Simulation summary

r2SCAN meta-GGA run on Ho2Al2Ge3 in C2/m, (001) surface finished: work function = 4.57 eV
r2SCAN meta-GGA run on Cu4FeGe2S7 in C2, (101) surface finished: work function = 5.45 eV
r2SCAN meta-GGA run on V6Mo5Ir(101) in Immm finished: work function = 4.10 eV
r2SCAN meta-GGA run on Ni7PdSi8(-111) in P-1, non-spin-polarized finished: work function = 4.60 eV
r2SCAN meta-GGA run on Co2Be3 in Cmcm, (061) surface finished: work function = 4.76 eV
r2SCAN meta-GGA run on hexagonal tricobalt nitride(0001) finished: work function = 5.21 eV
r2SCAN+rVV10 run on BaCuSn2(150) in Cmcm finished: work function = 3.58 eV
r2SCAN meta-GGA run on CaFe4Sb12 skutterudite(110) finished: work function = 4.49 eV
r2SCAN meta-GGA run on Sr2Pt4In3(111) in Cmce finished: work function = 3.03 eV
r2SCAN meta-GGA run on MgHf2N3(102) in Pnma finished: work function = 2.15 eV
r2SCAN meta-GGA run on Ca4Ni2RuC5(111) in C2/m finished: work function = 2.68 eV
r2SCAN meta-GGA run on hexagonal PtSn(11-20) finished: work function = 4.64 eV